DFT results

HSE06 predicts that L12 Pt3Pb (Pm-3m, no. 221) has a density of states within about 0.2 eV of the Fermi level of 0.217 states/eV per atom and a mean Fermi velocity of 3.380 10⁵ m/s.
HSE06 gives hexagonal Tm2In (P63/mmc, no. 194) (remark: doubtful: the cells may be in different spin or electronic states, so their differences needn't come from the stated change) a density of states within about 0.2 eV of the Fermi level of 0.184 states/eV per atom, a spin polarisation near the Fermi level of -5.27 % and a largest spin moment on one atom of 1.980 μB.